{"formula": "LiBSiO4", "sg": "I-4", "case": "neutral B-on-Si antisite, 35-atom cell", "xc": "PBEsol", "average outward breathing displacement of the defect's nearest neighbours [Å]": -0.153, "maximum host-atom displacement [Å]": 0.158}
{"formula": "AlGaP2", "sg": "P-4m2, #115", "xc": "PBE+D3", "ω_max(Γ) of the simulation cell [cm^-1]": 433.0, "enthalpy of mixing ΔH_mix from the F-43m end members AlP and GaP [meV atom⁻¹]": 3.059}